DFT results

harmonic phonons in HSE06 (with PBEsol+U's Born charges) gives Magnéli phase tetravanadium heptoxide a highest zone-centre mode wavenumber from HSE06 neglecting LO/TO splitting of 813 cm-1, a frequency of the most unstable phonon mode in HSE06 (negative, or 0 if all modes are stable) of -585 cm-1, a HSE06 frequency of the softest zone-centre optic mode (negative when imaginary) of -546 cm-1, a wavenumber of the softest cell-doubling phonon with the HSE06 hybrid functional (negative when imaginary) of -585 cm-1 and a highest phonon wavenumber from the HSE06 hybrid functional of 845 cm-1.

harmonic phonons in HSE06 (as a correction to r2SCAN's) predicts that NaBaLaWO$_6$ (Pnnn) has a highest zone-centre mode wavenumber from HSE06 neglecting LO/TO splitting of 850 cm-1, a frequency of the most unstable phonon mode in HSE06 (negative, or 0 if all modes are stable) of -44 cm-1, a HSE06 frequency of the softest zone-centre optic mode (negative when imaginary) of -44 cm-1, a wavenumber of the softest cell-doubling phonon with the HSE06 hybrid functional (negative when imaginary) of -14 cm-1 and a highest phonon wavenumber from the HSE06 hybrid functional of 850 cm-1.

harmonic phonons in HSE06 (as a correction to r2SCAN's, with PBEsol+U's Born charges) gives beta-BiFeO3 (Pnma) a highest zone-centre mode wavenumber from HSE06 neglecting LO/TO splitting of 632 cm-1, a frequency of the most unstable phonon mode in HSE06 (negative, or 0 if all modes are stable) of -51 cm-1, a HSE06 frequency of the softest zone-centre optic mode (negative when imaginary) of -46 cm-1, a wavenumber of the softest cell-doubling phonon with the HSE06 hybrid functional (negative when imaginary) of -51 cm-1 and a highest phonon wavenumber from the HSE06 hybrid functional of 633 cm-1. In experiments on BiFeO3 (rhombohedral R3c), the highest zone-centre phonon is 525 cm⁻¹ (bulk sample, E mode, Raman spectroscopy).